O-deficient orthorhombic Pca2_1 HfO$_2$ with uncompensated vacancies on 1.56% of the O sites, (001) film at 0% biaxial strain, Hf32O63 cell / r2SCAN+rVV10 (remark: not checked against measurements) / mean static permittivity (at fixed strain): 21.0 / static permittivity normal to the film (at fixed strain): 21.4 / mean optical permittivity: 4.90 / static permittivity along the long axis a (at fixed strain): 18.8 / static permittivity along b (at fixed strain): 22.8 / static permittivity along the polar axis c (at fixed strain): 21.4
tetragonal ZrO$_2$:Ce (P42/nmc, Ce at 6.25% of cations), clamped to the polar phase's (001) plane at -3% biaxial strain, in its own lowest orientation, one quasi-random Zr30Ce2O64 cell / r2SCAN+rVV10 (remark: this method missed its lab check) / mean static permittivity (at fixed strain): 38.6 / static permittivity normal to the film (at fixed strain, with its fourfold axis along the film's normal): 18.9 / lowest principal static permittivity (at fixed strain): 18.9 / middle principal static permittivity (at fixed strain): 43.3 / highest principal static permittivity (at fixed strain): 53.6
perovskite SrHfO3 with 1 Ga for Hf and 1 Ta for Hf in 8 formula units, lowest arrangement found, stress-free, space group P-1, pseudocubic axes a ≤ b ≤ c, single domain at 0 K and fixed strain / r2SCAN+rVV10 with PBEsol's Born charges and ε∞ (remark: this method missed its lab check) / mean static permittivity: 31.0 / static permittivity along a: 30.9 / static permittivity along b: 29.4 / static permittivity along c: 32.7
polar orthorhombic (Pca21) HfO2 with La on 6.25% of the cation sites and Nb on 6.25% of the cation sites, (001) film at +2% biaxial strain, one quasi-random Hf28La2Nb2O64 cell / r2SCAN (remark: not checked against measurements) / mean static permittivity (at fixed strain): 28.4 / static permittivity normal to the film (at fixed strain): 29.5 / mean optical permittivity: 4.77 / static permittivity along the long axis a (at fixed strain): 21.5 / static permittivity along b (at fixed strain): 34.3 / static permittivity along the polar axis c (at fixed strain): 29.5